| Compound | Case | Method | Remark | Desorption energy of the gas-phase product [eV] |
|---|---|---|---|---|
| hydroxylated α-cristobalite SiO<sub>2</sub>(101) (4.9 OH/nm², single silanols) | etch step (*O)3Si(OCH3) + HF(g) + H2O(g) → (*O)2SiF(OCH3) + *OH + H2O(g) (HF breaking the Si-O back bond, with H2O as the proton's relay), 1.63 nm² cell | rev-vdW-DF2//r2SCAN+rVV10 | not checked against measurements; a better way to the gas may need less; the product is barely a minimum | 0.54 |